First-principles data

Crystal  Space group  Case  Theory  Remark  Work function [eV]
ZrCd3  Pm-3m  (111) surface, 10.0 Å film  TM  -  3.97
hexagonal Ti-Co compound TiCo3 (0001) surface  P63/mmc, No. 194  10.3 Å film  DFT-PBEsol  -  4.88
monoclinic Y-Rh-Ni compound Y3RhNi (010) surface  P21/m, No. 11  7.9 Å film  r²SCAN+rVV10  -  3.10
monoclinic Ba-Ca-Zn compound BaCaZn (010) surface  C2/m, No. 12  8.9 Å film  DFT (LDA)  -  1.17
tetragonal LaPtAuSi2 (lanthanum platinum gold silicide)  P4/nmm, No. 129  (100) surface, 8.6 Å film  HISS+SOC  -  4.27
Nb-In compound Nb2In5  -  (100) film, about 10 Å thick  DFT (LDA)  -  4.47
monoclinic Rh-Pt-Pd compound RhPt2Pd8 (110) surface  C2/m, No. 12  11.2 Å film  DFT (r2SCAN)  -  5.00
rhombohedral La2CuSi (lanthanum copper silicide)  R3m, No. 160  (11-20) surface, 4.2 Å film  DFT (r2SCAN)  -  2.76
orthorhombic Ir-Rh compound Ir5Rh4 (001) surface  Immm, No. 71  17.1 Å film  HISS  -  5.78
Nb-V-Mo compound Nb8V2Mo  -  (100) film, about 8 Å thick (on the ordered crystal's own axes), with Ti for the outermost V  optB88-vdW  -  3.76
hexagonal Sc3PtZn3Si2 (scandium platinum zinc silicide)  P-62m, No. 189  (10-10) surface, 11.3 Å film  r²SCAN+SOC  -  3.34
tetragonal TiNi4P2 (titanium nickel phosphide)  P42/mnm, No. 136  (001) surface, 8.8 Å film  SOGGA  -  4.70
tetragonal Ru2NiGeSi2 (110) surface  P4/mmm, No. 123  6.3 Å film  DFT-PBEsol  -  4.91
orthorhombic Ba-Cu-Sn compound BaCuSn2 (001) surface  Cmcm, No. 63  9.2 Å film  vdW-DF-C09  -  3.49
SrAu2Al2  P4/nmm  (100) surface, 8.9 Å film  N12  -  3.42
orthorhombic Ag-Al compound AgAl (001) surface  Pmmn, No. 59  9.4 Å film  DFT-PBEsol  -  4.22
Hf3TiBi4  Pmmn  sheet, 2 layers  HSE06+D3(BJ)  -  4.49
tetragonal Rh-Cu compound Rh8Cu (110) surface  I4/mmm, No. 139  11.3 Å film  DFT-PBEsol  -  5.23
monoclinic Zr-In compound Zr2In (001) surface  C2/m, No. 12  13.8 Å film  hybrid DFT (HSE06)  -  3.56
rhombohedral V2CoNiSi2 (vanadium cobalt nickel silicide)  R-3m, No. 166  (11-20) surface, 7.6 Å film  DFT (r2SCAN)  -  4.56
CaPd4In2  -  (100) film, about 12 Å thick (on the ordered crystal's own axes)  DFT-PBEsol  -  3.61
monoclinic La3RuTe (lanthanum ruthenium telluride)  C2/m, No. 12  (010) surface, 8.6 Å film  DFT (r2SCAN)  -  2.87
TiAgAl2  I-4m2  (100) surface, 9.7 Å film  HLE17  -  4.48
tetragonal V-Cr compound V5Cr4 (110) surface  I4/mmm, No. 139  12.3 Å film  MGGAC  -  5.06
tetragonal Ta-Nb-Mo compound Ta4NbMo5 (110) surface  P4/mmm, No. 123  4.5 Å film  hybrid DFT (HSE06)  -  4.59
tetragonal Ba2CuO4 (barium copper oxide)  I4/mmm, No. 139  (001) surface, 12.8 Å film  hybrid DFT (HSE06)  doubtful  3.54
orthorhombic Zr-Ir-Cu compound ZrIrCu (100) surface  Cmcm, No. 63  8.4 Å film  hybrid DFT (HSE06)  -  4.28
trigonal Sc3GeS2 (11-20) surface  P-3m1, No. 164  3.7 Å film  DFT (r2SCAN)  -  3.55
Pt3Se4Te2  -  substitutional In impurity at the Pt site (next to 3 Se and 3 Te) in a sheet, 1 in 9  DFT (r2SCAN)  doubtful  5.18
GeSiCSn  Pmm2  (010) surface, 13.2 Å film  DFT (r2SCAN)  -  4.28
tetragonal SnGe7C2 (100) surface  I-4m2, No. 119  5.6 Å film  DFT-PBEsol  doubtful: the cells may differ in a second way, such as a distortion that only some of them made, so their differences needn't come from the stated change  4.71
orthorhombic Co-Pt compound CoPt5 (010) surface  Cmmm, No. 65  11.6 Å film  r²SCAN+rVV10  -  5.50